Computed values

According to vdW-DF2, an ultrathin sheet of NbS$_2$ (space group R3m, rhombohedral) (4L) has a density of states within about 0.2 eV of the Fermi level of 0.840 states/eV per atom.
At the PBEsol level, Cu$_2$Ag$_3$ (space group P-3m1, trigonal) (remark: doubtful) shows a volume of 16.0 Å³ per atom.